Calculated properties

InAl4N2P3 (R3m) by r²SCAN (remark: without LO-TO splitting) → highest phonon wavenumber at q = 0 (without LO–TO splitting) 748 cm⁻¹